Computed values

We ran DFT-r2SCAN on AgZnMgSrSi₂ [#8] (remark: doubtful: it includes the strain energy of another functional's geometry) and found that its excess enthalpy over a mechanical mixture of P-3m1 SrMgAg₂Si₂ and P-3m1 SrMgZn₂Si₂ is 13.38 meV/atom.